DFT results

SiO2 (P41212), cleavage on the (001) plane, α-cristobalite structure, cut between atomic planes 0.79 Å apart, with O outermost on both sides by r2SCAN -> density of broken bonds 8.1 per nm², longitudinal elastic stiffness along the plane's normal 50 GPa
TiAl3 (I4/mmm), cleavage on the (101) plane, D022 structure, cut between atomic planes 0.87 Å apart, with Al outermost on both sides by r2SCAN -> density of broken bonds 55.8 per nm², longitudinal elastic stiffness along the plane's normal 225 GPa